DFT results

With RPBE, we obtain for Ag diffusion along the coincidence interface of Cu(111) with Ta-terminated WC-type TaN(0001) (matched at 4:3 surface cells, rotated by 30°, TaN strained by -0.6% and -0.6%) (remark: the same calculation in r2SCAN missed its lab check; an idealized interface) an E_m(Ag_Cu–V_Cu) along [1̄01] of 0.64 eV and an E_m(Ag_Cu–V_Cu) along [12̄1] of 0.64 eV.